Simulation summary

Mo (Im-3m), Cu-N pair (Cu on Mo's site and interstitial N), 108-site supercell; RPBE on rescaled r2SCAN geometries (remark: not checked against measurements; the interaction reaches far, so further shells and periodic images may matter; only an order of magnitude, with no vibrational entropy); log₁₀ K_eq for the pairing reaction X + Y ⇌ XY at 100 °C (dilute limit, concentrations normalized per host atom) 8.8; log₁₀ K_eq for the pairing reaction X + Y ⇌ XY at 400 °C (dilute limit, concentrations normalized per host atom) 5.0
a shorted capacitor of tetragonal (P4mm) PbTiO3 (001) between RuO2-ended SrRuO3(001) electrodes, 17 cation planes thick, ending in PbO, cubic perovskite SrRuO3 strained to fit the film, abrupt single-domain model, with Ca in place of all the outermost cations at its top interface, polarized away from the top interface, planes counted from the interface that the polarization points away from; r2SCAN+rVV10 (remark: not checked against measurements); out-of-plane polar cation–anion displacement in cation layer 13 0.28 Å; out-of-plane polar cation–anion displacement in cation layer 14 0.23 Å; out-of-plane polar cation–anion displacement in cation layer 15 0.28 Å; out-of-plane polar cation–anion displacement in cation layer 16 0.22 Å; out-of-plane polar cation–anion displacement in cation layer 17 0.29 Å
H atom in an interstitial position near the boundary between monoclinic ZrO2(001) and amorphous SiO2, site in a-SiO2 at 1.5 Å from interface no. 1, bound to 1 O in the +1 state and to 1 Si in the -1 state; HSE06 (remark: one site in one model; a metastable level; includes a wider rearrangement of the stack; the H stays a proton, with its electrons on the stack's own atoms; this method missed its lab check; includes rebonding); ΔQ (0/-1) 14.1 amu^½ Å
adsorbate-free rutile-type GeO2(110), ordered monolayer of the alcohol C8H18O (R-OH → RO* + H*, R = octyl, H* on a surface anion), grafting density 3.74 molecules/nm², 2 per simulation cell; optB88-vdW on rev-vdW-DF2 geometries (remark: this kind of calculation missed its lab check; sensitive to the slab's thickness; such changes were mostly too negative; protons moved, so the layer isn't quite the equation's product); ΔWF upon coating (vacuum-level offset, band bending not included) -2.32 eV
α-cristobalite SiO2(101) surface with 4.9 single silanol groups per nm², band of the O-H stretch of weakly hydrogen-bonded OH bonded to Si (one mode per cell) at the reacting site after the step O-H* + Hf(OiPr)4 → O-Hf(OiPr)3* + iPrOH, computational cell 1.6 nm² in area; r2SCAN+rVV10 (remark: the product may have lower forms); average length of the stretching bonds 0.966 Å; bond-parallel Cartesian force constant k_∥ between the two bonded atoms 48.2 eV/Å²; length of the H···O hydrogen bond 2.47 Å
interfacial Ag in the Ru(0001)/Ti(0001) coincidence cell, most stable site, one solute atom per 1.01 nm², matched at 16:13 surface cells, rotated by 13.9°, Ti strained by 2.2% and 2.2%; r2SCAN (remark: an idealized interface, with no sites tried inside the Ti; a lower structure may exist); r_min(Ag–Ru) measured from the solute 2.73 Å; r_min(Ag–Ti) measured from the solute 2.76 Å; local magnetic moment of the Ag solute from Hirshfeld analysis 0.00 Bohr magnetons; Voronoi cell volume of the Ag solute 14.8 Å³
fluorinated rutile SnO2(110), with 4.7 terminal F and 4.7 bridging F per nm², recoil ejection of O from the surface, O atom 2.02 Å below the topmost atom, with 3 O-Sn bonds to the surface, 9.171 eV recoil along the outward surface normal, 1.29 nm² cell, 0 K, single trajectory; r2SCAN molecular dynamics; elevation of O relative to its starting height at an elapsed time of 71.14 fs 3.57 Å
LiNbO3-type TaLiO3, Er-on-Li substitution; r2SCAN; number of unpaired spins in the +2 charge state (4f electrons not counted) 0.0; number of unpaired spins in the +1 charge state (4f electrons not counted) 1
second transition state in the aqueous cleavage of the Si-O bond of Si(OH)3-OH by F⁻, 2 further explicit waters, etchant at 1 mol/L, associative path; at this point: Si-O breaks and H transfer; B3LYP-D4/C-PCM; Si–O distance to the leaving group 2.504 Å; imaginary frequency magnitude 149 cm^-1
4H-SiC(11-20) with 11.2 F per nm² adsorbed onto the initially bare surface, periodic surface cell, 1.07 nm² in area; r2SCAN+rVV10 (remark: a rebuilt layer, which a real surface needn't reach; this method missed its lab check on level shifts); vacuum potential energy step change from the unmodified surface, relative to the deep-slab potential 1.37 eV
the reaction Ta(CH3O)4N* → Ta(CH3O)3N* + CH3O* on N-terminated ε-TaN(10-11); rev-vdW-DF2 (remark: this method missed its lab check); forward activation barrier from the adsorbed reactant 0.30 eV
Zn_Al near the a-Al2O3/a-In3GaZn2O8 interface, z = 0.3 Å into a-Al2O3 (z = 0 at interface 1), bonding neighbors: 4 O; HSE06 (remark: one site in one model; this method missed its lab check); Fermi contact coupling of 17O at the atom carrying the most spin, charge state 0 -36.6 MHz
amorphous multicomponent oxide with In, Ga and Zn cations in a mole ratio of 3:1:1, O atom (bonded to 1 In, 1 Ga and 2 Zn at 1.87 to 2.30 Å), melt-quench model no. 8, without defects; LAK on r2SCAN geometries (remark: such values missed their lab check; a learned potential made the glass; the sign means little, as η is near 1); C_Q(¹⁷O) 1.77 MHz
β-Ga2O3 (C2/m), Rh on Ga's site, octahedral Ga site, neutral; r2SCAN; Rh self-force constant along the softest principal axis 30.6 eV/Å²; middle eigenvalue of the on-site force-constant matrix of Rh 36.8 eV/Å²; maximum principal value of the onsite force-constant tensor Φ_ii of the rhodium atom 37.9 eV/Å²
gaseous ScH(NMe2)2, name: bis(dimethylamido)hydridoscandium; B2GP-PLYP-D3(BJ)//ωB97X-D3(BJ) (remark: not checked against measurements); IP_vert 8.00 eV; adiabatic ionization energy 7.45 eV; AEA 0.28 eV; negative-ion vertical detachment energy 0.52 eV
substitutional Cl at the O site in a-InGaZnO with In:Ga:Zn = 1:3:6, O site, original bond lengths 1.84 Å (Ga) and 1.99, 2.01, 2.07 Å (Zn); DD-PBE0 (remark: a learned potential made the glass; not checked against measurements; one site in one model); Fermi level, counted upwards from the conduction band minimum, at which the ion takes two electrons and parts into a neutral O vacancy and a distant ion (charge +1) -0.14 eV
reaction Hf(MeCp)(NH)* → Hf(MeCp)N* + H* on Hf/N-terminated HfN(100); RPBE//rev-vdW-DF2 (remark: the barrier may be too low, as DFT didn't follow the whole path); forward activation barrier from the adsorbed reactant 1.06 eV
bare TiN(100), surface Ti atom (bonded to 5 N, and to O of the adsorbate; level with the adsorbate-free surface's top heavy atom) beside the adsorbed product of the step CoCp(CO)2 → Co(C5H5)(CO)* + CO*, coverage 0.86 per nm²; RPBE ΔSCF on r2SCAN+rVV10 geometries (remark: its lab check passed, but had no case like this; its calibration, in a metal, may not carry over; the product may have lower forms); Ti 2p3/2 BE (vs. E_F, one-point calibration to experiment) 455.02 eV
rearranged clean β-Si3N4(0001) + 9.3 H(ads) per nm², periodic surface cell, 1.50 nm² in area; RPBE//r2SCAN+rVV10 (remark: a rebuilt layer, which a real surface needn't reach); vacuum potential energy step change from the unmodified surface, relative to the deep-slab potential -1.10 eV
the aqueous cleavage of the In-O bond of In(OH)2(H2O)-OGa(OH)2(H2O) (a cluster model of an oxide of In, Ga, Zn or Sn, such as IGZO or ITO) by H3PO4, 3 further explicit waters, etchant at 1 mol/L, a path on which the metal first binds the new group; ωB97M-V/C-PCM//B3LYP-D4 (remark: this method missed its lab check; the change with temperature is unreliable; the metal has fewer neighbors than in many solids, so may react far more easily than its film; the metal may hold too few waters; ωB97M-V's barriers on metals are below measured ones; forms with a further bridge, which can be much lower, were left out); log10 of the reaction rate per bond in 1/s from the Eyring equation at 80 °C with 1 M etchant 6.9; log10 of the reaction rate per bond in 1/s from the Eyring equation at 160 °C with 1 M etchant 7.9
SiCl4* → SiCl3* + Cl* on Si-terminated tetragonal WSi2(112) with 14.5 preadsorbed Si atoms/nm², slab area 1.24 × 10⁻¹⁴ cm² per cell; rev-vdW-DF2 (remark: this method missed its lab check on clean surfaces' barriers; an adsorbed state may be short-lived; the search may have missed a lower arrangement of the layer; the saddle is mainly another motion than the bond's breaking); forward activation barrier from the adsorbed reactant 0.42 eV
NH4⁺-assisted In–O cleavage by aqueous HF2⁻ in the In(OH)2(H2O)-OIn(OH)2(H2O) model of In2O3, extra explicit H2O: 3, etchant: 1 mol/L, preassociated, pathway: metal binds incoming ligand first; ωB97M-V/C-PCM//B3LYP-D4 (remark: this method missed its lab check; includes the metal's uptake of water; the metal may hold too few waters; forms with a further bridge, which can be much lower, were left out); relative Gibbs energy of the pre-reactive complex (25 °C, separated reactants as zero) -101.1 kJ/mol; Gibbs free energy at 25 °C of intermediate Int1 (after the metal binds a new ligand other than water, before bond cleavage) referenced to the infinitely separated reactants -119.3 kJ/mol; ΔG(separated reactants → transition state 2) for forming the In–F bond at 25 °C -85.2 kJ/mol; ΔG of the second intermediate vs. separated reactants (bond intact, new ligand other than H2O on the metal, 25 °C) -128.6 kJ/mol; relative Gibbs energy of TS3 (In-O scission, 25 °C, separated reactants = 0) -87.4 kJ/mol
Al_Zr near the a-ZrO2/a-Al2O3 interface, z = 4.7 Å into a-ZrO2 (z = 0 at interface 1), bonding neighbors: 6 O; HISS (remark: one site in one model; a metastable level in HSE06; involves a charge at which the stack's own anions bond to each other; not converged with the cell's size; the same calculation in HSE06 missed its lab check); thermodynamic transition level ε(+1/0) relative to the valence band maximum of amorphous ZrO2 1.95 eV
SiHI2(a) → SiI2(a) + H(a) on Ti5Si3(0001)-Si/Ti; harmonic transition-state theory on rev-vdW-DF2 (remark: this method missed its lab check on barriers; the program warned about an electronic state); base-10 logarithm of the forward reaction rate constant in s⁻¹ at 200 °C 9.9; base-10 logarithm of the forward reaction rate constant in s⁻¹ at 300 °C 10.5; base-10 logarithm of the forward reaction rate constant in s⁻¹ at 400 °C 11.0; log10(k_rev/s⁻¹) at 300 °C, per site at unit coverages 2.3
otherwise clean (10-10)-oriented GaN surface, reaction GaCl3(g) + NH2* → NH(GaCl2)* + HCl(g) (exchange with a surface group; the two bonds swap partners) at a surface Ga atom, H adsorbed on a neighbouring N atom, 1.32 nm² slab cell; r2SCAN+rVV10 (remark: not checked against measurements; other bonds change too; the saddle covers only part of the step); overall barrier height, largest energy difference between any state and a later, higher one, counting desorption 3.28 eV
dimerized Si(100) (2×1) fully covered by OH/H pairs, one per dimer, with the OH groups in line along one side of the row, surface Si atom (bonded to O and 2 Si, and to C of the adsorbate; 1.4 Å below the adsorbate-free surface's top heavy atom) beside reacted CH2 (inserted into a surface Si-Si bond), θ = 0.85 nm⁻²; r2SCAN ΔSCF on r2SCAN+rVV10 geometries (remark: the surface is metastable, as it has a lower form; other products may be lower); Si 2p3/2 core ionization energy (relative to the vacuum level of the surface with no adsorbate, calibrated using one experimental peak) 104.72 eV; Si 2p3/2 binding energy shift relative to the substrate peak 1.15 eV; initial-state term of ΔE_B(Si 2p3/2) relative to the substrate line 0.53 eV; ΔBE_final(Si 2p3/2) vs. substrate peak 0.62 eV
V_O near the a-La2O3/a-HfO2 interface, z = 3.2 Å into a-HfO2 (z = 0 at interface 2), bonding neighbors: 3 Hf; HISS (remark: one site in one model; not converged with the cell's size; a lower structure may be missing; the same calculation in HSE06 missed its lab check); effective correlation energy U_eff at charge state +1 -0.04 eV
gas-phase protolysis NbCp(CO)4 + HCOOH → Nb(HCOO)(CO)4 + CpH; ωB97X-D3(BJ); ΔS of reaction at 1 bar and 298 K 4.8 J/(mol K); zero-point energy correction to the reaction enthalpy -4.7 kJ/mol
rhombohedral YOF, Se-on-F substitution; r2SCAN with HSE06 band edges (remark: a further charge may be stable; this method missed its lab check); highest stable defect charge state 5 e; lower limit of the stable charge states -1 e
o-HfO2 (Pca21, no. 29), Y-on-Hf substitution neighboring a La-on-Hf substitution, charge -1, spin 1/2, about C1 symmetry, nucleus: Hf with 7 O at 2.04 to 2.23 Å, 3.02 Å from the atom with the most spin; PBEsol on HSE06 geometries (remark: this charge is never the stable one; the electron may be partly the host's own; the isotropic part lacks core polarization); isotropic hyperfine coupling constant of ¹⁷⁷Hf -5.99 MHz; ¹⁷⁷Hf anisotropic hyperfine parameter b (A∥ = a + 2b) -0.23 MHz
amorphous Sc2O3, one triplet O2 molecule; PBE0-D3(BJ) on r2SCAN+rVV10 geometries (remark: not checked against measurements; a learned potential made the glass; the search can miss sites where the gas takes an electron or reacts; for the intact gas, which may also react with the glass; may be too low, as a cell with no path isn't counted; in some cells what the saddle joins is unconfirmed, or the gas is partly an ion, which semilocal DFT favours, or some of the gas's spin passes to the glass, or a lower path may be missing, or the top is approximate, as no saddle converged, or one of the path's saddles is unconfirmed, so the barrier may be too low); median permeation activation energy E_P (4 cells, maximum along the most favorable pathway through the glass, measured from the free gas) 4.47 eV; median diffusion barrier over 4 cells (highest point on the lowest-barrier path through the glass, relative to the lowest-energy site) 2.73 eV
•Ga≡N3 defect near the interface of SiO2 on polar-face GaN, 0.7 Å into the GaN from interface 1, the Ga face, (0001), of GaN against SiO2, total charge 0, reaction: among the atoms of Ga-H + HF, a step that breaks Ga-H and F-H and forms Ga-F, Ga-H and H-H; HISS + transition-state theory with a kT/h prefactor (remark: one path at one site in one model; a more direct path may be much lower; an end point may not be fully relaxed; the path dips below its start; r2SCAN's zero-point terms may not suit the hybrids; not checked against measurements); log10(k_f/s⁻¹) with zero-point energy correction at 125 °C 10.7; log10(k_f/s⁻¹) with zero-point energy correction at 400 °C 11.8